monoclinic MgLi4SeO6 (C2) | r²SCAN | hole effective mass along a direction 2° from [101]: 1.5 m_0 | hole mass along the b-axis: 1.9 m_0 | hole effective mass along a direction 2° from [10−1]: 8.2 m_0
monoclinic KRb2SbCl6 (P21/c) | r²SCAN+rVV10 | closest Sb–Cl contact distance: 2.65 Å | closest K–Cl contact distance: 3.00 Å | closest Rb–Cl contact distance: 3.25 Å